compound	case	method	remark	ΔEB(Zn 2p) with respect to the pristine-film Zn average [eV]
amorphous InGaZnO4 (cooled at 270 K/ps)	Zn atom (neighbours O at 1.99, 2.00, 2.05 and 2.05 Å; nearest metal Zn at 2.94 Å), defect-free, quenched sample 4	HSE06 ΔSCF on r2SCAN geometries	not checked against measurements; a learned potential made the glass	0.10